| Formula | Symmetry | Case | Method | Remark | Result |
|---|---|---|---|---|---|
| β-Si$_{3}$N$_{4}$(0001) surface with 6.0 NH$_{2}$ groups and 6.0 NH groups per nm² | - | etch step (*N)ZrF3 + HF(g) → *NH + ZrF4(g) (HF breaking the last Zr-N back bond; once the site has reacted with 2 HF; Zr in place of the reacting Si atom; the site also has a dative bond to *NH2), 1.50 nm² cell | transition-state theory on RPBE//r2SCAN+rVV10 | r2SCAN+rVV10 missed its lab check on barriers | log10 of the rate constant in s⁻¹ for passage from the adsorbed state through the TS at 25 °C -6.2; log10 of the rate constant in s⁻¹ for passage from the adsorbed state through the TS at 250 °C 1.9; log10 of the rate constant in s⁻¹ for passage from the adsorbed state through the TS at 600 °C 6.2 |
| zinc-blende aluminum antimonide | - | Rh at the Al position (Rh$_{\mathrm{Al}}$) | HSE06 | - | most positive stable charge state 1 e; minimum stable charge state -2 e |
| clean β-Mo$_{2}$N(001) slab | - | ordered monolayer of the thiol C4H10S (R-SH → RS* + ½ H2, R = butyl) | optB88-vdW on rev-vdW-DF2 geometries | not checked against measurements; r2SCAN+rVV10's magnetism here may be an artefact; the uncoated surface has a lower, rebuilt form; a small difference, which magnifies errors | reaction energy ΔE$_{r}$ per molecule inserted into the monolayer (from 3.69 to 5.54 molecules/nm², negative if downhill) -2.1 eV |
| a-GaZnO (Ga:Zn = 5:1) | - | O atom (bonded to 3 Ga; 2.93 Å from the defect) at an O vacancy (charge +2; the missing O was bonded to 3 Ga; nearest metals Ga at 1.9 Å, Ga at 2.2 Å, Ga at 2.3 Å, Ga at 3.0 Å and Ga at 3.5 Å) | LAK on r2SCAN geometries | such values missed their lab check; a learned potential made the glass | ¹⁷O NMR quadrupolar coupling parameter C_Q 4.72 MHz |
| hydroxylated β-Ga$_{2}$O$_{3}$(010) (5.8 nm⁻² terminal OH, 5.8 nm⁻² bridging OH) | - | etch step *Ga + *OH + HF(g) + H2O(g) → *Ga-F + H2O(g) + H2O(g) (HF turning OH into H2O, with H2O as the proton's relay), 1.37 nm² cell | rev-vdW-DF2//r2SCAN+rVV10 | not checked against measurements; a better way to the gas may need less | energy cost of releasing both volatile products from the surface into the gas phase 1.78 eV |
| zinc-blende AlP | F-43m | Ag on Al's site | DD-RSH-CAM | - | nearest-neighbour Ag–P distance, charge state -2 2.44 Å; magnitude of the Ag displacement from its lattice site for defect charge -2 0.06 Å |
| a-InGaO (In:Ga = 1:1) | - | O atom (bonded to 3 Ga at 1.88 to 1.93 Å), defect-free, quenched sample 7 | r2SCAN | such values missed their lab check; a learned potential made the glass | ¹⁷O NMR quadrupolar coupling parameter C_Q 5.06 MHz; asymmetry η$_{Q}$ of the quadrupole coupling tensor 0.35 |
| divanadium nitride (V$_{2}$N) | P$\bar{3}$1m | vacancy-mediated migration of Be, on V's site, paired with a vacancy of V | optB86b-vdW on r2SCAN geometries | not checked against measurements; a structure wasn't relaxed in its final electronic state; activation energies built on it missed their lab check | energy barrier for migration parallel to [001] 2.47 eV; upper bound on the migration barrier for three-dimensional diffusion 2.60 eV; E$_{saddle}$,max (solute hops) − E$_{min}$ (solute–vacancy pair) 1.11 eV |
| monoclinic HfO2 | P21/c | Ba on Hf's site next to S on O's site, in its lowest form at each charge | DD-r2SCAN | not checked against measurements | algebraically smallest eigenvalue of P$_{ij}$, the elastic dipole tensor, in the +2 charge state with E$_{F}$ at the valence-band edge (positive if the crystal expands) 19.0 eV; middle eigenvalue of the elastic dipole tensor, charge state +2, E$_{F}$ at the valence band maximum (positive for lattice expansion) 29.0 eV; highest principal component of the elastic dipole tensor, P$_{max}$ (charge state +2, Fermi level at the valence band maximum, positive for expansion of the host) 39.6 eV |
| O interstitial near the a-Al$_{2}$O$_{3}$/β-Ga$_{2}$O$_{3}$($\bar{2}$01) interface | - | 0.7 Å into the β-Ga2O3 from interface 1, bonded to 1 Al + 1 Ga + 1 O at charge +1, bonded to 3 Al at charge -2 | HSE06 | one site in one model; the defect moves or rebonds away from this site; its depth differs with its charge; this method missed its lab check; includes rebonding | mass-weighted distortion ΔQ (0/-2) 18.5 amu^½ Å |
| charge-compensated Nd-doped tetragonal ZrO$_{2}$ (P42/nmc) with Nd on 6.25% of cation sites and vacancies on 1.56% of O sites | - | clamped to the polar phase's (001) plane at 0% biaxial strain, in its own lowest orientation, one quasi-random Zr30Nd2O63 cell | r2SCAN+rVV10 | - | Born effective charge Z* of Nd (average) 4.14 e; Born effective charge Z* of Zr (average) 5.39 e; Born effective charge Z* of O (average) -2.70 e |
| beryllium-doped silicon (Fd-3m) with a substitutional dopant concentration of 3.9×10²⁰ cm⁻³ (0.781 at.%) | - | periodic array of neutral dopants, at the undoped r2SCAN lattice, no spin-orbit coupling | r2SCAN | not checked against measurements | depth of the Fermi level below the VBM 0.217 eV; conduction band edge energy measured from the Fermi level 0.902 eV |
| Si dangling-bond defect of the Si_2O≡Si type near the interface of HfO$_{2}$ on Si(001) | - | 0.4 Å into the Si from interface 1, the upper (001) face of Si against HfO2, total charge 0, reaction: Si-H + HF → Si-F + H2 | RPBE | one path at one site in one model; not checked against measurements | initial-state energy relative to the isolated neutral passivated site and gas-phase HF 0.59 eV; transition-state energy relative to the isolated neutral passivated site and gas-phase HF 1.17 eV; final-state energy relative to the isolated neutral passivated site and gas-phase HF -0.37 eV; reaction energy at infinite separation of reactants and products -1.00 eV |
| Ru | P63/mmc | C-S pair (interstitial C and S on Ru's site), 96-site supercell, 2.45 Å apart, sharing no host neighbours, C beside 5 Ru | r2SCAN | not checked against measurements; the interaction reaches far, so further shells and periodic images may matter | E$_{bind}$ (> 0 attractive, < 0 repulsive) 0.510 eV |
| strontium-doped HfO$_{2}$ in the polar Pca2_1 phase, Sr on 3.12% of cation sites with compensating V_O on 1.56% of O sites | - | (001) film at +2% biaxial strain, one quasi-random Hf31SrO63 cell, uniform polarization reversal with oxygen crossing the cation planes, through Pbcm | r2SCAN | the same calculation in r2SCAN+rVV10 missed its lab check; real films switch at far lower fields | ideal coercive field from the steepest point of the switching energy profile, forward 18.2 MV/cm; backward intrinsic coercive field (maximum-slope estimate from the switching path) 18.1 MV/cm |
| bare Rh(111) | - | band of the up-and-down vibration of H bonded to three Rh (mixed with the in-plane vibration of H bonded to three Rh; 3 modes per cell) at the reacting site before the step SiH3* → SiH2* + H* (earlier: SiH4 dissociates at its bond to H), 1.0 nm² cell | r2SCAN+rVV10 | such values missed their lab check in r2SCAN+rVV10; two H had left the Si atom beforehand, which the equation doesn't show | intensity-weighted band center in the harmonic approximation 1231 cm-1; ν̃_harm with H replaced by ²H 874 cm-1 |
| 4H-SiC(0001) with 1 ML H (one per top Si) | - | reaction Si-H* + ZnEt2 → Si-ZnEt* + C2H6 (ligand exchange on a hydrogen-ended surface), 0.98 nm² cell | r2SCAN+rVV10 | on the hexagonally stacked one of this polytype's two terraces | vacuum-referenced highest occupied level of the reacted slab once any volatile product has desorbed -5.80 eV; energy of the slab's lowest unoccupied state relative to the vacuum level after reaction and removal of any gas-phase product -3.21 eV; outward dipole of the supercell after the reaction and removal of any gaseous by-product, minus that of the pre-reaction surface 0.04 e Å |
| shorted PbTiO$_{3}$-based FeCAP (P4mm phase, (001) orientation) with Au(001) electrodes | - | 17 cation planes thick, ending in PbO, fcc Au strained to fit the film, abrupt single-domain model | TASK on r2SCAN+rVV10 geometries | not checked against measurements; the electrode is strained by up to 5.7% | out-of-plane electric field in the film (negative when opposite to the polarization) -4.3 MV/cm |
| P diffusion toward the bulk at the Si-terminated NbSi$_{2}$(10$\bar{1}$2) surface | - | 1.0 P atoms/nm², from its most stable site on the surface to that up to 2.15 Å deep | rev-vdW-DF2 | not checked against measurements; the saddle leads to a state with a displaced host atom | E$_{a}$ (overall, without ZPE) 3.56 eV; barrier zero-point correction ΔZPE 0 eV; frequency factor at 300 °C 3.4e+12 s⁻¹ |
| HNMe2 adsorbed on bare monoclinic ZrO2(001) | - | coverage 0.93 per nm², intact | ωB97M-V//r2SCAN+rVV10 | the surface is metastable, as it has a lower form | ΔE$_{ads}$ (negative means binding) -1.65 eV |
| GeSe with an amorphous structure | - | reaction Ge-Ge + H2 → Ge-H + H-Ge of one molecule with one Ge-Ge bond, at one 2.7 Å bond picked for a low transition state, with the attacked Ge bonded to 3 Se and 1 Ge, and the leaving Ge to 2 Se and 2 Ge at angles of 101°, 113° and 127° to the bond | rev-vdW-DF2 on r2SCAN+rVV10 geometries | not checked against measurements; a learned potential made the glass; other bonds change too | relative energy ΔE of the reactant complex (free gas + empty glass = 0) 0.45 eV |
| a-InZnO (In:Zn = 1:2) | - | O atom (bonded to 3 In and 1 Zn; 2.96 Å from the defect) at an O vacancy holding one H (charge -1; as H on metal; the missing O was bonded to 3 In and 1 Zn; nearest metals In at 2.2 Å, In at 2.2 Å, Zn at 2.3 Å, In at 2.3 Å and In at 3.1 Å) | HSE06 on r2SCAN geometries | such values missed their lab check; a learned potential made the glass; it may ionize in a larger cell; metals trap two of the electrons, and in HSE06 such forms are almost never as stable as charge +1 | ¹⁷O NMR quadrupolar coupling parameter C_Q 1.94 MHz |
| trinickel silicide (Ni$_{3}$Si) | Pm$\bar{3}$m | vacancy-mediated migration of Cu, on Ni's site, paired with a vacancy of Ni | RPBE on r2SCAN geometries | not checked against measurements | binding energy of the solute–vacancy pair (positive values mean binding) 0.07 eV |
| dissociation of adsorbed CO$_{2}$ into adsorbed CO and O on O-precovered Ir(211) (5.5 O atoms per nm²) | - | 1.09 nm² cell | rev-vdW-DF2 | - | C-O bond length in the transition state (breaking bond) 1.68 Å; imaginary frequency of the transition state (magnitude, rigid slab) 343 cm-1; total net Bader charge of the adsorbed species in the TS geometry -0.71 e; ZPE correction to the forward barrier -0.05 eV |